At the r2SCAN level, Cu4Te3S [Pmn21] shows a states at the Fermi level per eV per atom of its element (Cu 3d) of 0.40, a states at the Fermi level per eV per atom of its element (Te 5s) of 0.012, a states at the Fermi level per eV per atom of its element (Te 5p) of 1.03 and a states at the Fermi level per eV per atom of its element (S 3p) of 0.55. According to r2SCAN+rVV10, Cs2LiAgSe2 [Ibam] has a mean Bader charge (Cs) of 0.73 e, a mean Bader charge (Li) of 0.88 e, a mean Bader charge (Ag) of 0.22 e and a mean Bader charge (Se) of -1.28 e. At the r2SCAN level, La4CoNi2 [C2/m] shows an electrons per atom (filled shells, La 5d) of 2.3, a band centre from the Fermi level (filled shells, La 5d) of -1.72 eV, an electrons per atom (filled shells, La 4f) of 0.2, a band centre from the Fermi level (filled shells, La 4f) of -1.51 eV, an electrons per atom (filled shells, Co 3d) of 8.0 and a band centre from the Fermi level (filled shells, Co 3d) of -1.44 eV. According to r2SCAN, copper zinc silicon selenide (Cu2ZnSiSe4) [Pmn21] has a bulk modulus of 71 GPa. At the r2SCAN level, Zn2Ga3Al7 [P2/m] shows a resistivity times mean free path along worst axis of 10.1 ×10⁻¹⁶ Ω m². At the r2SCAN level, thulium oxyselenide (Tm2O2Se) [P-3m1] shows an electron mass (in the ab plane) of 0.57 m_e and an electron mass (along c) of 0.71 m_e. According to r2SCAN, TiFeIrIn [F-43m] has a density of 11.1 g/cm³. According to r2SCAN, UNpFeIr [F-43m] has a calculated band gap of 0.00 eV. According to r2SCAN shifted to the HSE06 gap, BaYCuS3 [Cmcm] has a calculated onset above band gap of 0.64 eV, an onset of direct absorption at 10 per μm of 4.07 eV, a direct absorption at 589 nm of 0.00 per μm and an efficiency of an ideal solar cell 0.5 μm thick by direct absorption of 5.8 %. At the r2SCAN+rVV10 level, Cs2BeGeSe4 [Fddd] shows a band centre from the valence band top (filled shells, Se 4p) of -1.72 eV. At the r2SCAN level, CuAuF4 [I4/mcm] shows a volume of 12.3 Å³/atom. At the r2SCAN level, Y3RhGa3Sn2 [P-62m] shows a volume of 21.8 Å³/atom.